First-principles data

With HSE06 on r²SCAN geometries, we obtain for a Ga atom (bonded to 5 O; to 4 O without the defect; 3.36 Å from the defect) at interstitial H (charge -1; as H on metal; nearest metals Ga at 1.7 Å, In at 1.8 Å, Zn at 3.0 Å, In at 3.0 Å and Zn at 3.1 Å) in amorphous In-Ga-Zn-O (In:Ga:Zn = 2:1:2) (remark: such values missed their lab check; a learned potential made the glass; usually not the lowest form at this charge; includes a lasting rearrangement of the glass) a quadrupole coupling C_Q of ⁷¹Ga of 13.5 MHz. With ωB97X-D3(BJ), we obtain for the pre-reaction complex of the gas-phase protolysis NbClF4 + HCl → NbCl2F3 + HF (total electron spin 0) an entropy at 298 K and 1 bar relative to the separated reactants of -121.3 J/(mol K) and a total Hirshfeld charge on the first reactant's atoms of -0.18 e. Calculations on the reaction Ru(C6H6)(chd)* → Ru(cyclo[CH2CHCHCHCHCH])(C6H6)* + H* on Ru(10-15) precovered with 5.9 CO per nm² (1.69 nm² cell, chd: 1,3-cyclohexadiene) with harmonic transition-state theory on r²SCAN+rVV10//rev-vdW-DF2 (remark: the same calculation in rev-vdW-DF2 missed its lab check on clean surfaces' barriers; any barrier to entering the layer is left out; may be too fast, as any rise to the separated fragments isn't counted) yield a log10 of the reaction probability per collision from the gas (300 °C, if the layer doesn't block it) of 0.0. Calculations on a carbon–lanthanum defect pair (C_O–La_Zr) in m-ZrO2 (charge 0, spin 1/2, on the O site with 4 Zr at a mean 2.21 Å, about C1 symmetry, nucleus: Zr with 6 O at 2.02 to 2.39 Å and 1 C at 2.15 Å, 2.15 Å from the atom with the most spin) with DD-PBE0 on HSE06 geometries (remark: the isotropic part lacks core polarization) yield an axial ⁹¹Zr hyperfine coupling b (A∥ = a + 2b) of -1.35 MHz. Calculations on inward diffusion of O at the Cu(111) surface (the most weakly bound atom of an adsorbed layer of 5.9 O atoms/nm² (3 per cell), with the others left on the surface, from its most stable site up to 2.15 Å deep to that 2.15 to 4.3 Å deep) with BEEF-vdW + harmonic transition-state theory on rescaled rev-vdW-DF2 geometries and vibrations (remark: not checked against measurements; a host atom moved far off its site; the saddle leads to a state with another adatom moved) yield a log10 of the rate constant in s⁻¹ (200 °C) of 2.3, a log10 of the rate constant in s⁻¹ (300 °C) of 4.0 and a log10 of the rate constant in s⁻¹ (400 °C) of 5.3. With r²SCAN molecular dynamics, we obtain for the recoil ejection of Ti from the surface of pristine rutile TiO2(110) (PKA: Ti with 5 Ti–O bonds to the surface, depth from topmost atom: 1.44 Å, direction: outward normal, cell: 1.15 nm², temperature: 0 K) (remark: not checked against measurements; the free atom's calculated spin isn't the real one's; from the kinematics of one elastic head-on hit from behind, so not a sputtering threshold) a minimum He ion energy to give the threshold recoil of 93.4 eV, a minimum Ne ion energy to give the threshold recoil of 31.9 eV, a minimum Ar ion energy to give the threshold recoil of 26.8 eV, a minimum Kr ion energy to give the threshold recoil of 28.7 eV, a minimum Xe ion energy to give the threshold recoil of 34.0 eV and a minimum electron energy to give the threshold recoil of 413 keV. Calculations on an In atom (bonded to 5 O; 3.36 Å from the defect) at interstitial H (charge +1; as a hydroxyl; nearest metals In at 2.6 Å, In at 2.6 Å, In at 2.9 Å, In at 3.4 Å and In at 3.5 Å) in amorphous indium-zinc oxide (2:1 In:Zn) with r2SCAN (remark: such values missed their lab check, which had only other elements; a learned potential made the glass; the sign means little, as η is near 1) yield a quadrupole coupling C_Q of ¹¹⁵In of -141 MHz and a field-gradient asymmetry η of 0.91. Calculations on iron replacing aluminum (Fe_Al) in Ni2Al3 [#164] (lowest of the nonequivalent sites, elemental-reference or zero-vacancy-energy bounds for the rich limits, equilibrium with other compounds disregarded) with RPBE on r²SCAN geometries (remark: not checked against measurements) yield a solution energy (Ni-rich, Fe from bulk Fe) of 0.64 eV and a solution energy (Al-rich, Fe from bulk Fe) of 1.64 eV. With r²SCAN+rVV10, we obtain for lone calcium atom on a free-standing one-layer 1H-MoTe2 membrane with one missing Te atom in the top face (binding site reached from above the sheet) (remark: this method missed its lab check) a height above the sheet's mid-plane of 2.44 Å. Calculations on the aqueous cleavage of the Zr-O bond of Zr(OH)3-OZr(OH)3 (a cluster model of ZrO2) by F⁻ (3 further explicit waters, etchant at 1 mol/L, a path on which the metal first binds the new group) with PBE0-D3(BJ)/SMD//B3LYP-D4 (remark: this method missed its lab check; the metal has fewer neighbors than in many solids, so may react far more easily than its film; the metal may hold too few waters; ωB97M-V's barriers on metals are below measured ones; forms with a further bridge, which can be much lower, were left out) yield a Gibbs energy barrier at 25 °C (largest rise from the reactants or any minimum reached first) of 45.1 kJ/mol. With RPBE//r²SCAN+rVV10, we obtain for the reaction O-SiH2Me* + O3 → O-SiH2(OOOMe)* (oxidant's insertion; following O-H* + SiH3Me → O-SiH2Me* + H2; the grafted Si is bonded to one O of the surface) on alpha-cristobalite SiO2 (101) surface, single silanol coverage 4.9 /nm² (surface supercell of 1.63 nm²) (remark: not checked against measurements) an adsorption energy before reaction (negative if bound) of 0.15 eV and a reaction energy (from the separated reactants to the product) of -2.09 eV. With r²SCAN ΔSCF on r²SCAN+rVV10 geometries, we obtain for a surface N atom (bonded to 2 Si, and to Si of the adsorbate; 0.2 Å below the adsorbate-free surface's top heavy atom) beside reacted SiMe3(NHSiMe3) (split into C5H16NSi2 (on N and Si) and CH3 (on Si)) on bare β-Si3N4(0001) (coverage 0.67 per nm²) (remark: its lab check passed, but had no case like this; the surface is metastable, as it has a lower form; other products may be lower) a core-level N 1s binding energy (from the vacuum level of the adsorbate-free surface, calibrated to one measured line) of 403.09 eV, a core-level N 1s binding-energy shift (relative to the substrate's own line) of 0.46 eV, an initial-state part of the N 1s shift (relative to the substrate's own line) of 0.41 eV and a final-state (screening) part of the N 1s shift (relative to the substrate's own line) of 0.05 eV.